Computed values

Q: What does binary-encounter-Bethe (BEB) theory on G0W0 levels//ωB97X-D3(BJ) give for gaseous BMe2(NiPr2) (name: (diisopropylamino)dimethylborane) (remark: not checked against measurements)?
A: The E(σ_max) for electron-impact ionization is 72 eV.

Q: What does binary-encounter-Bethe (BEB) theory on G0W0 levels//ωB97X-D3(BJ) give for gaseous InF(NH2) (name: amidofluoroindium) (remark: not checked against measurements)?
A: The E(σ_max) for electron-impact ionization is 90 eV.

Q: What does binary-encounter-Bethe (BEB) theory on G0W0 levels//ωB97X-D3(BJ) give for gaseous NFCl2 (name: dichlorofluoroamine) (remark: not checked against measurements)?
A: The E(σ_max) for electron-impact ionization is 83 eV.

Task: estimate the binary-encounter-Bethe (BEB) theory on G0W0 levels//ωB97X-D3(BJ) result for gaseous POI (name: iodooxophosphorus) (remark: not checked against measurements).
Answer: E(σ_max) for electron-impact ionization 64 eV